DFT results

ordered Si0.5Ge2.5P4 (space group Pm, #6)
functional: PBE
mean distance from the P site to its 3 nearest neighbours: 2.357 Å

InP2N3 (space group Cm, #8)
functional: PBE
mean distance from the P site to its 3 nearest neighbours: 1.680 Å